Formula	Space group	Case	Method	Remark	Result
tetragonal InCuTiMg	P4mm	-	r²SCAN+rVV10	-	D(E) averaged from about 0.2 eV below to about 0.2 eV above EF 0.702 states/eV per atom; average vF 3.007 10⁵ m/s
1T-NbSe2	P-3m1	Re substituting for Nb, 1 in 9	rVV10	-	D(E) averaged from about 0.4 eV below to about 0.4 eV above EF 0.428 states/eV per atom
tetragonal Al2GaInP4	I-42m	neutral P vacancy (VP), 40-site supercell	DFT-r2SCAN	-	mean outward relaxation of the nearest neighbours around the defect -0.157 Å; maximum host-atom displacement Δr_max 0.784 Å
tetragonal SnAg2MgTe4	I-4	-	DFT-r2SCAN	-	length of lattice vector a 6.493 Å; c 12.77 Å
monoclinic NiPd3	C2/m	substitutional Pt impurity at the Pd site (PtPd) (site 1 of 3), 1-in-24 replacement	DFT-r2SCAN	-	D(E) averaged from about 0.4 eV below to about 0.4 eV above EF 1.195 states/eV per atom; degree of spin polarisation around EF -56.63 %; M_tot per cell 16.51 μB; maximum local spin moment 1.030 μB
monoclinic Cd3PbS4	Cm	(010)-oriented surface, 8.4 Å thick film	DFT-HSE06	-	mean nearest-neighbour distance 2.516 Å; slab thickness between the outermost nuclei 7.253 Å; smallest interatomic separation 2.444 Å
tetragonal Co5Ru4	I4/mmm	-	HSEsol	-	D(E) averaged from about 0.4 eV below to about 0.4 eV above EF 0.583 states/eV per atom; degree of spin polarisation around EF -13.01 %; maximum local spin moment 2.137 μB
monoclinic Ba4SbS2	P2_1/m	neutral Ba self-interstitial (Ba_i), 28-site supercell	DFT-r2SCAN	-	maximum host-atom displacement Δr_max 1.602 Å
orthorhombic Ga2CuSc	Cmcm	(001)-oriented surface, 9.5 Å thick film	PET-OMAD-S (machine-learned potential)	-	E_surf 1.6 J m-2
triclinic Co2Zr2HfSc2	P1	-	WC	doubtful: it includes the strain energy of another functional's geometry	E_mix (ref. Sc2Zr3Co2 and Sc2Hf3Co2, both C2/m) 2.011 meV atom⁻¹
rock-salt ZrN	Fm-3m	Ta substituting for Zr, 1 in 27	DFT-r2SCAN	-	D(E) averaged from about 0.4 eV below to about 0.4 eV above EF 0.318 states/eV per atom
orthorhombic In3Hf2Mg	Cmmm	(100)-oriented surface, 8.3 Å thick film	DFT-r2SCAN	-	WF 4.1 eV